Simulation summary

At the DFT (PBEsol) level, Cu3Au3In2 (space group Pmmm) shows a DOS within ~0.4 eV of EF of 0.303 states/eV per atom.
At the DFT-LDA level, neutral aluminum on the germanium site in Co₂Al₂Ge (space group P3̄m1) (30-atom supercell) shows a DOS within ~0.4 eV of EF of 0.642 states/eV per atom.
At the DFT (PBEsol) level, a strontium-on-calcium substitution in ordered Ba₀.₅Ca₀.₅Au (space group P4/mmm) (1 of 8 replaced) shows a DOS within ~0.4 eV of EF of 0.646 states/eV per atom.
According to DFT (r2SCAN), a neutral carbon vacancy defect (next to 2 Nb, 1 Ti and 3 W) in TiNb₂WC₂ (space group Pm) (24-atom supercell) has a DOS within ~0.4 eV of EF of 0.591 states/eV per atom.